Compound	Symmetry	Case	Theory	Remark	Binding-energy shift of the N 1s photoemission peak from its position in the defect-free material [eV]
wurtzite GaN	P63mc	Rh on Ga's site, charge +2, atom: N with 1 Rh at 1.92 Å and 3 Ga at 2.02 Å, 1.9 Å from the defect	PBEsol ΔSCF on r²SCAN geometries	such values missed their lab check; less sure, as charge may have moved towards the hole	1.49